{"formula": "zinc-blende ZnO", "case": "under biaxial strain of -4.5% in the (110) plane, other dimensions fixed", "xc": "PET-OMat-S (machine-learned potential)", "lowest optical phonon at the zone centre (negative if imaginary) [cm⁻¹]": 420.0}
{"formula": "monoclinic YScSi2O7", "sg": "C2, no. 5", "xc": "MACE-MPA-0 (machine-learned potential)", "lowest optical phonon at the zone centre (negative if imaginary) [cm⁻¹]": 126.7}
{"formula": "cubic ordered Al0.75Ga0.25N", "sg": "Pm-3m, no. 221", "xc": "SCAN", "remark": "doubtful", "lowest optical phonon at the zone centre (negative if imaginary) [cm⁻¹]": 246.6}
{"formula": "trigonal ordered ZnS0.5Se0.5", "sg": "P3m1, no. 156", "case": "at a pressure of 1 GPa", "xc": "DFT (LDA)", "lowest optical phonon at the zone centre (negative if imaginary) [cm⁻¹]": 31.44}
{"formula": "trigonal ordered CuIn0.5Ga0.5O2", "sg": "P-3m1, no. 164", "case": "(0001) in-plane biaxial strain of +1.2%", "xc": "MACE-MPA-0+D3(BJ) (machine-learned potential)", "lowest optical phonon at the zone centre (negative if imaginary) [cm⁻¹]": 42.06}
{"formula": "tetragonal TiVMnNi", "sg": "P4mm, no. 99", "xc": "PET-OMat-S (machine-learned potential)", "lowest optical phonon at the zone centre (negative if imaginary) [cm⁻¹]": 148.4}
{"formula": "trigonal ordered HgS0.875Se0.125", "sg": "P3m1, no. 156", "xc": "SevenNet-l3i5 (machine-learned potential)", "lowest optical phonon at the zone centre (negative if imaginary) [cm⁻¹]": 13.39}
{"formula": "rhombohedral ordered Mg0.5Zn0.5SnO3", "sg": "R3, no. 146", "case": "at a pressure of 4 GPa", "xc": "DFT-PBEsol", "lowest optical phonon at the zone centre (negative if imaginary) [cm⁻¹]": 134.8, "mean electronic relative permittivity": 4.254, "long-wavelength refractive index (mean over directions)": 2.062, "birefringence (extraordinary less ordinary index)": -0.079}
{"formula": "cubic NiPtAgAl", "sg": "F-43m, no. 216", "xc": "PET-OMat-S (machine-learned potential)", "lowest optical phonon at the zone centre (negative if imaginary) [cm⁻¹]": 120.9}
{"formula": "tetragonal ScNO4", "sg": "I41/amd, no. 141", "xc": "MACE-MPA-0 (machine-learned potential)", "lowest optical phonon at the zone centre (negative if imaginary) [cm⁻¹]": 36.19}
{"formula": "NbOI2", "sg": "C2", "case": "-2% uniaxial strain along [001]", "xc": "MACE-MPA-0+D3(BJ) (machine-learned potential)", "lowest optical phonon at the zone centre (negative if imaginary) [cm⁻¹]": 45.45}
{"formula": "Pb2CdFeO4", "sg": "Pmmm", "xc": "MACE-MPA-0 (machine-learned potential)", "lowest optical phonon at the zone centre (negative if imaginary) [cm⁻¹]": -137.3}
{"formula": "TiS", "sg": "P63/mmc", "case": "+2.25% biaxial strain in the (0001) plane", "xc": "DFT-PBEsol", "lowest optical phonon at the zone centre (negative if imaginary) [cm⁻¹]": 248.3}
{"formula": "hexagonal HfN", "sg": "P63/mmc, no. 194", "case": "at a pressure of 15 GPa", "xc": "DFT-PBEsol", "lowest optical phonon at the zone centre (negative if imaginary) [cm⁻¹]": 146.8}
{"formula": "rhombohedral LiAlPI", "sg": "R3m, no. 160", "xc": "PET-OMAD-S (machine-learned potential)", "lowest optical phonon at the zone centre (negative if imaginary) [cm⁻¹]": 68.02}
{"formula": "hexagonal CoZnO2", "sg": "P-6m2, no. 187", "xc": "MACE-MPA-0 (machine-learned potential)", "lowest optical phonon at the zone centre (negative if imaginary) [cm⁻¹]": -159.8}
{"formula": "Mg2Al5", "sg": "C2/m", "xc": "PET-OMAD-S (machine-learned potential)", "lowest optical phonon at the zone centre (negative if imaginary) [cm⁻¹]": 110.4}
{"formula": "PtCo2Ni", "sg": "P4/mmm", "xc": "EAM (force field)", "lowest optical phonon at the zone centre (negative if imaginary) [cm⁻¹]": 150.5}
{"formula": "tetragonal K2BaGeO4", "sg": "I-4, no. 82", "xc": "DFT-PBEsol", "lowest optical phonon at the zone centre (negative if imaginary) [cm⁻¹]": 24.80, "mean electronic relative permittivity": 2.953, "long-wavelength refractive index (mean over directions)": 1.718, "birefringence (extraordinary less ordinary index)": 0.005}
{"formula": "hexagonal ordered In0.5Ga0.5S", "sg": "P-6m2, no. 187", "case": "uniaxial strain ∥ [0001]: -3%", "xc": "PBE+D3(BJ)", "lowest optical phonon at the zone centre (negative if imaginary) [cm⁻¹]": 30.98}
{"formula": "orthorhombic Ca2MgPdCd", "sg": "Imm2, no. 44", "xc": "PET-OMat-S (machine-learned potential)", "lowest optical phonon at the zone centre (negative if imaginary) [cm⁻¹]": 63.75}
{"formula": "tetragonal Ni9Ga3C", "sg": "P4/mmm, no. 123", "xc": "PET-OMat-S (machine-learned potential)", "lowest optical phonon at the zone centre (negative if imaginary) [cm⁻¹]": 82.45}
{"formula": "Mg2Zn3O5", "sg": "Imm2", "xc": "MACE-MPA-0 (machine-learned potential)", "lowest optical phonon at the zone centre (negative if imaginary) [cm⁻¹]": 82.77}
{"formula": "trigonal Ti2Si3C5", "sg": "P3m1, no. 156", "case": "uniaxial strain ∥ [0001]: -0.5%", "xc": "DFT-PBEsol", "lowest optical phonon at the zone centre (negative if imaginary) [cm⁻¹]": 89.24}